DFT results

Cr2 Cs2 O7 P2 (space group Imm2) was studied in PBE+U, where its maximum atom-resolved spin moment equals 2.970 Bohr magnetons.
GaAlN2 (space group P3m1) was studied in DFT-PBEsol (remark: doubtful: it includes the strain energy of another functional's geometry), where its formation energy per atom equals -0.98 eV atom⁻¹.
Al1 Fe1 La2 O6 (space group Fm-3m) was studied in MACE-MPA-0 (machine-learned potential), where its volume per atom equals 11.6 Å³/atom.
Within hybrid DFT (HSE06), Ge1 Ru4 Si3 (space group P21) (cell parameters taken from Co4GeSi3) is found to have a theoretical energy band gap of 0.63 eV.